Computed values

## triclinic ZnCu2O4 in #2
r²SCAN results
energy separation between the two highest valence bands: 0.05 eV

## monoclinic Ir2SrBa3O9 in #15
r²SCAN results
Ba 5p orbital occupancy per atom: 5.9
centroid of the occupied Ba 5p PDOS (E_VBM = 0): -12.22 eV
Ir 5d orbital occupancy per atom: 6.3
centroid of the occupied Ir 5d PDOS (E_VBM = 0): -4.63 eV
O 2p orbital occupancy per atom: 5.0
centroid of the occupied O 2p PDOS (E_VBM = 0): -3.39 eV

## hexagonal AlHfCu2 in #194
r²SCAN results
unscreened free-carrier plasma energy ħω_p: 3.90 eV
smallest principal Drude plasma energy ħω_p: 3.77 eV
lowest plasmon energy ħω_pl: 14.98 eV
solar-weighted absorptance of an optically thick sample: 49 %
visible transmittance T_vis at a film thickness of 10 nm: 22 %
width of the hyperbolic region: 0.00 eV

## hexagonal SnPtYb in #189
r²SCAN results
reflectivity (450 nm): 51 %
reflectivity (550 nm): 43 %
reflectivity (633 nm): 53 %
reflectivity (650 nm): 53 %

## tetragonal ZnCu2Pt in #119
r²SCAN results
unscreened free-carrier plasma energy ħω_p: 7.22 eV
smallest principal Drude plasma energy ħω_p: 6.48 eV
lowest plasmon energy ħω_pl: 15.09 eV
quasi-static Q_LSPR (−ε_1/ε_2) at 633 nm: 0.58
solar-weighted absorptance of an optically thick sample: 30 %
visible transmittance T_vis at a film thickness of 10 nm: 27 %

## monoclinic Au2BaGeSe2S2 in #5
r²SCAN+rVV10 results
volume: 26 Å^3/atom

## Ba4PaRu3O12 in Cm
HSE results
theoretical bandgap: 1.7 eV

## hexagonal GaHfPd2 in #194
r²SCAN results
Ga 4p orbital occupancy per atom: 2.4
barycentre of the filled part of the Ga 4p band referenced to the Fermi energy: -3.12 eV

## monoclinic ThTe2Br2 in #12
r²SCAN+rVV10 results
Br NQCC (absolute value): 72.7 MHz
highest Br NQR frequency: 41.3 MHz

## monoclinic Au2TeSe in #8
r²SCAN+rVV10 results
interband contribution to ε_2 at 0.5 eV: 0.00
interband contribution to ε_2 at 0.75 eV: 0.80
interband contribution to ε_2 at 1 eV: 12
interband contribution to ε_2 at 1.25 eV: 23
interband contribution to ε_2 at 1.5 eV: 24
interband contribution to ε_2 at 2 eV: 18

## CaAgSn2Se4 in P2/m
r²SCAN+rVV10 results
interband contribution to ε_2 at 3 eV: 13
interband contribution to ε_2 at 5 eV: 11

## triclinic C12H12Cu3N8 in #2
r²SCAN+rVV10 results
average Bader charge of Cu: 0.75 e
average Bader charge of C: 0.60 e
average Bader charge of N: -1.32 e
average Bader charge of H: 0.09 e

## rhombohedral FeCuO3 in #148
r²SCAN+U results
volume: 10 Å^3/atom

## monoclinic InAu2La8 in #12
r²SCAN results
Drude plasma energy ħΩ_p: 2.00 eV
Fermi-surface rms average of v_F: 2.17 ×10⁵ m/s
figure of merit ρ_0λ: 29.0 ×10⁻¹⁶ Ω m²
minimum unscreened plasma frequency: 1.72 eV
max. plasma freq.: 2.18 eV
best-axis ρλ: 25.5 ×10⁻¹⁶ Ω m²

## tetragonal SnPdZr4 in #124
r²SCAN results
shortest Pd–Pd distance: 2.81 Å
shortest Sn–Sn distance: 2.81 Å
d_NN(Zr–Pd): 2.86 Å

## tetragonal Np2SrK2O7 in #139
r²SCAN results
valence-band separation E_v1 − E_v2 within the VBM spin channel: 0.83 eV

## tetragonal Al2NiV in #123
r²SCAN results
main component V_zz of the EFG tensor at V: -0.66 ×10²¹ V/m²
(V_xx − V_yy)/V_zz at the V site: 0.00
V NQCC (absolute value): 0.829 MHz
highest V NQR frequency: 0.178 MHz
main component V_zz of the EFG tensor at Ni: 3.18 ×10²¹ V/m²
(V_xx − V_yy)/V_zz at the Ni site: 0.00

## orthorhombic RuPtO4 in #65
r²SCAN results
reflectivity (450 nm): 34 %
reflectivity (550 nm): 34 %
reflectivity (633 nm): 33 %
reflectivity (650 nm): 33 %

## cubic FeMnNbGe in #216
r²SCAN results
volume: 14 Å^3/atom

## orthorhombic Ga2NiMgLa in #44
r²SCAN results
average interband contribution to Im(ε) in the 800–2500 nm range: 35

## monoclinic TiAg2Te3 in #12
r²SCAN+rVV10 results
theoretical lowest direct bandgap: 0.38 eV
theoretical E_gap with SO coupling: 0.17 eV

## ZrNi6In in P4/mmm
r²SCAN results
In NQCC (absolute value): 2.65 MHz
highest In NQR frequency: 0.442 MHz

## tetragonal ZnIrCa2C in #123
r²SCAN results
compression modulus: 81 GPa

## triclinic Li3GaB2O6 in #2
r²SCAN + spin-orbit coupling results
r2SCAN E_g w/ SOC: 4.97 eV